Computed values

With r2SCAN, we obtain for Ca5Au2In [I4/mcm, no. 140] an average imaginary part of the interband relative permittivity (800–2500 nm) of 35. Calculations on SrPd3O6 [Cmmm, no. 65] with r2SCAN yield an elastic constant C44 of 38.4 GPa, an elastic constant C55 of 43.7 GPa and an elastic constant C66 of 88.1 GPa.